DFT results

[vdW-DF3-opt2] MgZn2F6 (P-31m): directional harmonic mean hole mass ⟨1/mh*⟩⁻¹ = 2.158 m₀
[r2SCAN+rVV10] Ge2SeTe (Pmc21): directional harmonic mean hole mass ⟨1/mh*⟩⁻¹ = 0.459 m₀
[MGGAC] LiGaSeS (I212121): directional harmonic mean hole mass ⟨1/mh*⟩⁻¹ = 0.653 m₀, median of the optical transition energies = 7.278 eV
[DFT (PBEsol)] Mg4BeZnS4Se2 (Amm2) (remark: doubtful): directional harmonic mean hole mass ⟨1/mh*⟩⁻¹ = 0.561 m₀
[r2SCAN+D3(BJ)] GeGaSbSe (P3m1): directional harmonic mean hole mass ⟨1/mh*⟩⁻¹ = 0.257 m₀
[r2SCAN+D3(BJ)] CdAlCl4 (P-1), two-dimensional structure, layer number N = 1 (remark: doubtful): directional harmonic mean hole mass ⟨1/mh*⟩⁻¹ = 3.945 m₀
[r2SCAN+D3(BJ)] ZnAs2F12 (P-1) (remark: doubtful): directional harmonic mean hole mass ⟨1/mh*⟩⁻¹ = 4.985 m₀
[HSE06 hybrid DFT] InGaAl4P2Sb4 (Cm): directional harmonic mean hole mass ⟨1/mh*⟩⁻¹ = 0.201 m₀, Hill shear modulus = 35.97 GPa, VRH-averaged elastic modulus E = 90.42 GPa, energy of mixing ΔE_mix (reference states: GaAl2PSb2 and InAl2PSb2, both in space group Imm2) = 1.134 meV per atom, νH = 0.257, estimated Vickers hardness (empirical correlation) = 5.431 GPa
[r2SCAN meta-GGA] CsHg2TlTe2Se2 (C2) (remark: doubtful: two programs disagree under PBEsol): directional harmonic mean hole mass ⟨1/mh*⟩⁻¹ = 1.778 m₀
[DFT (PBEsol)] Y4SeS7 (P1): directional harmonic mean hole mass ⟨1/mh*⟩⁻¹ = 0.778 m₀, Hill shear modulus = 28.52 GPa, VRH-averaged elastic modulus E = 75.96 GPa, frequency of the highest optical mode at Γ in the computed cell = 492.1 cm-1, energy of mixing ΔE_mix (reference states: YS2 and YSe2, both in space group C2/m) = 11.61 meV per atom, νH = 0.332
[r2SCAN meta-GGA] Sc8Te11Se (C2): directional harmonic mean hole mass ⟨1/mh*⟩⁻¹ = 0.246 m₀, energy of mixing ΔE_mix (reference states: Sc2Te3 and Sc2Se3, both in space group Fddd) = 6.135 meV per atom
[GLLB-SC] LiZnCl3 (Cmc21), two-dimensional structure, layer count 2: directional harmonic mean hole mass ⟨1/mh*⟩⁻¹ = 4.654 m₀
[r2SCAN meta-GGA] Cs2TeO2F4 (C2/m) (remark: doubtful): directional harmonic mean hole mass ⟨1/mh*⟩⁻¹ = 3.705 m₀
[DFT (PBEsol)] SrO3 (Aea2): directional harmonic mean hole mass ⟨1/mh*⟩⁻¹ = 2.029 m₀, Hill shear modulus = 18.00 GPa, VRH-averaged elastic modulus E = 49.32 GPa, νH = 0.370, polycrystalline longitudinal elastic wave velocity vl = 4.663 km s⁻¹
[DFT-LDA] Cd4ZnSTe4 (R3m) (remark: doubtful: the gap is so narrow that the bands may be inverted): directional harmonic mean hole mass ⟨1/mh*⟩⁻¹ = 0.107 m₀
[DFT (PBEsol)] K2SrCr2O8 (R-3m) (remark: doubtful): directional harmonic mean hole mass ⟨1/mh*⟩⁻¹ = 2.559 m₀
[GLLB-SC] Sr2CdBiSb (Cmc21): directional harmonic mean hole mass ⟨1/mh*⟩⁻¹ = 0.147 m₀
[r2SCAN+rVV10] K2VCl3F (Immm) (remark: not the ground state): directional harmonic mean hole mass ⟨1/mh*⟩⁻¹ = 2.442 m₀, max. atomic spin moment ms = 2.384 μ_B
[AM05] spinel Sn3N4 (Fd-3m) (remark: doubtful): directional harmonic mean hole mass ⟨1/mh*⟩⁻¹ = 0.816 m₀
[HSEsol] CdTiTeO6 (P312) (remark: doubtful): directional harmonic mean hole mass ⟨1/mh*⟩⁻¹ = 1.745 m₀
[r2SCAN-L] Hf4PdPtNi2Si4 (Pm): directional harmonic mean hole mass ⟨1/mh*⟩⁻¹ = 0.630 m₀, energy of mixing ΔE_mix (reference states: Hf2PtNiSi2 and Hf2PdNiSi2, both in space group R3m) = 0.337 meV per atom
[DFT (PBEsol)] Zn2OSe (I-42d): directional harmonic mean hole mass ⟨1/mh*⟩⁻¹ = 0.244 m₀
[DFT (PBEsol)] Mg3Te2Se (Immm): directional harmonic mean hole mass ⟨1/mh*⟩⁻¹ = 0.485 m₀, Hill shear modulus = 35.56 GPa, VRH-averaged elastic modulus E = 87.38 GPa, energy of mixing ΔE_mix (reference states: MgSe and MgTe, both in space group Fm-3m) = 21.35 meV per atom, νH = 0.229, polycrystalline longitudinal elastic wave velocity vl = 4.632 km s⁻¹
[DFT-LDA] MgCdZnSe3 (P63mc): directional harmonic mean hole mass ⟨1/mh*⟩⁻¹ = 0.299 m₀